Calculated properties

At the r2SCAN level, SrPtIn₄ (space group #63) shows a mean atomic volume of 24.6 Å³ per atom. According to r2SCAN+rVV10, Ni₃Cu₂Ga (space group #65) has a mean atomic volume of 11.0 Å³ per atom. According to PBEsol, Zr₅RuCo₄ (space group #123) has a mean atomic volume of 15.7 Å³ per atom. According to PBEsol, La3Zn2Sn2 (space group Immm) has a mean atomic volume of 27.4 Å³ per atom. At the r2SCAN+D3(BJ) level, GaBNP (space group #12) shows a mean atomic volume of 13.7 Å³ per atom. At the PET-MAD-S 1.6 (machine-learned potential) level, Ti₆RhCu (space group #139) shows a mean atomic volume of 15.8 Å³ per atom. At the Stillinger-Weber (force field) level, Hg₃TeSe₂ (space group #6) shows a mean atomic volume of 29.9 Å³ per atom. At the HSE06 level, ordered Ir₂Si₀.₂₅Ge₀.₇₅ (space group #6) shows a mean atomic volume of 13.9 Å³ per atom. At the PET-OMat-S (machine-learned potential) level, InGaS2 (space group I4/mcm) shows a mean atomic volume of 24.1 Å³ per atom. At the r2SCAN level, CaNbO₄ (space group #2) shows a mean atomic volume of 14.2 Å³ per atom. At the r2SCAN level, NaHCl2 (space group C2/m) shows a mean atomic volume of 22.8 Å³ per atom. According to r2SCAN, Ba2SrCaO4 (space group P4/mmm) has a mean atomic volume of 18.8 Å³ per atom. At the r2SCAN level, NiAgCu₄Al₂ (space group #160) shows a mean atomic volume of 12.6 Å³ per atom. At the r2SCAN level, CoPt₂Ni₉ (space group #164) shows a mean atomic volume of 11.6 Å³ per atom. At the HISS level, V₁₄PdIr (space group #221) shows a mean atomic volume of 13.0 Å³ per atom. At the PET-OMat-S+D3(BJ) (machine-learned potential) level, SrH2S2 (space group P-3m1) shows a mean atomic volume of 21.1 Å³ per atom. According to PET-OMAD-S+D3(BJ) (machine-learned potential), ordered Mg₂SeI₁.₅Br₀.₅ (space group #8) has a mean atomic volume of 25.2 Å³ per atom. At the PBEsol level, MgAlInTe4 (space group Ama2) shows a mean atomic volume of 33.1 Å³ per atom. At the r2SCAN level, BaMg₂Te₃ (space group #71) shows a mean atomic volume of 33.3 Å³ per atom. At the PET-MAD-S 1.6 (machine-learned potential) level, TiVSi (space group #129) shows a mean atomic volume of 14.4 Å³ per atom. According to PET-OMat-S (machine-learned potential), ordered Hf₀.₂₅Zr₁.₇₅S (space group #8) has a mean atomic volume of 20.3 Å³ per atom. At the GFN1-xTB (tight binding) level, WSeS (space group Cm) (remark: doubtful: it relaxed to a cell whose proportions differ from the given one's by over 8%) shows a mean atomic volume of 17.8 Å³ per atom. At the r2SCAN level, Ba₂TiSnO₆ (space group #123) shows a mean atomic volume of 13.5 Å³ per atom. At the HSE06+D3 level, WMo₂S₄Te₂ (space group #8) shows a mean atomic volume of 20.2 Å³ per atom. At the PBEsol level, ordered LaScHf₀.₅Zr₀.₅Pt₂ (space group #21) shows a mean atomic volume of 22.4 Å³ per atom. At the r2SCAN level, Cu3Al (space group P3m1) shows a mean atomic volume of 12.3 Å³ per atom. According to r2SCAN+rVV10, SnGeSe₃ (space group #162) has a mean atomic volume of 26.0 Å³ per atom. According to MACE-MPA-0 (machine-learned potential), TeSe₃O₈ (space group #5) has a mean atomic volume of 15.8 Å³ per atom. According to PBEsol, Ti₂MoFe (space group #123) has a mean atomic volume of 13.9 Å³ per atom. According to PBEsol, Zr8Zn4In3Ga (space group Immm) has a mean atomic volume of 19.2 Å³ per atom. According to MACE-MPA-0 (machine-learned potential), ordered Cd₀.₂₅Zn₀.₅Hg₀.₂₅S₀.₇₅Se₀.₂₅ (space group #1) has a mean atomic volume of 24.1 Å³ per atom. At the r2SCAN level, Al5P3Sb2 (space group Imm2) shows a mean atomic volume of 23.7 Å³ per atom.